HSE06 on r2SCAN geometries predicts that an In atom (neighbours O at 2.05, 2.09, 2.12, 2.19 and 2.34 Å; nearest metal Ga at 2.95 Å; 2.66 Å from the defect) at an O vacancy (charge +1; the missing O was bonded to 2 In, 1 Ga and 1 Zn; nearest metals Ga at 2.2 Å, Zn at 2.2 Å, In at 2.4 Å, In at 2.7 Å and In at 3.2 Å) in a-InGaZnO (In:Ga:Zn = 2:1:1) (remark: not checked against measurements; a learned potential made the glass; this method's Ga and In couplings were 30 to 70% too small in two measured radicals; the isotropic part lacks core polarization; this form is never the stable one in HSE06) has an isotropic ¹¹⁵In hyperfine coupling of 315 MHz, a principal ¹¹⁵In hyperfine value (smallest in size) of 298 MHz, a principal ¹¹⁵In hyperfine value (middle in size) of 301 MHz and a principal ¹¹⁵In hyperfine value (largest in size) of 347 MHz.
HSE06 on r2SCAN geometries gives an In atom (neighbours O at 2.05, 2.18, 2.18, 2.18 and 2.41 Å; nearest metal Zn at 3.18 Å; 6.72 Å from the defect) at an O vacancy holding one H (charge 0; as H on metal; the missing O was bonded to 3 In; nearest metals In at 2.1 Å, In at 2.1 Å, In at 2.2 Å, In at 3.1 Å and Zn at 3.5 Å) in amorphous indium-zinc oxide (5:1 In:Zn) (remark: not checked against measurements; a learned potential made the glass; the structure isn't a minimum in HSE06; it may ionize in a larger cell; this method's Ga and In couplings were 30 to 70% too small in two measured radicals; the isotropic part lacks core polarization; this form is never the stable one in HSE06) an isotropic ¹¹⁵In hyperfine coupling of 138 MHz, a principal ¹¹⁵In hyperfine value (smallest in size) of 135 MHz, a principal ¹¹⁵In hyperfine value (middle in size) of 135 MHz and a principal ¹¹⁵In hyperfine value (largest in size) of 142 MHz.
LAK on r2SCAN geometries gives an In atom (neighbours O at 2.04, 2.06, 2.10, 2.11 and 2.31 Å; nearest metal Zn at 2.94 Å; 7.41 Å from the defect) at an O vacancy holding one H (charge 0; as H on metal; the missing O was bonded to 2 In and 2 Zn; nearest metals Zn at 1.7 Å, Zn at 1.8 Å, Ga at 2.7 Å, In at 2.7 Å and Ga at 3.3 Å) in InGaZnO4 quenched into the amorphous state at 270 K ps⁻¹ (remark: not checked against measurements; a learned potential made the glass; it may ionize in a larger cell; the isotropic part lacks core polarization; this form is never the stable one in HSE06) an isotropic ¹¹⁵In hyperfine coupling of 57.4 MHz, a principal ¹¹⁵In hyperfine value (smallest in size) of 56.2 MHz, a principal ¹¹⁵In hyperfine value (middle in size) of 56.3 MHz and a principal ¹¹⁵In hyperfine value (largest in size) of 59.7 MHz.